Computed values

the Fe_Ga substitutional defect near the amorphous SiO₂–amorphous InGaZnO₄ interface, model 2 (4.1 Å into the amorphous InGaZnO4 from interface 1) was studied in TASK (remark: one site in one model; the glass itself may hold the carrier; includes a wider rearrangement of the stack; an unsure charge correction), where its (+1/0) charge transition level above the VBM of amorphous InGaZnO₄ equals 0.09 eV.
Within HISS, V_O with NH added, near the amorphous Al₂O₃/amorphous InGaZnO₄ interface (0.2 Å into the amorphous InGaZnO4 from interface 1) (remark: one site in one model; a metastable level in HSE06; the passivant doesn't stay bonded at the defect; includes a wider rearrangement of the stack; an unsure charge correction; the same calculation in HSE06 missed its lab check) is found to have a (+5/+4) charge transition level above the VBM of amorphous InGaZnO₄ of 2.29 eV.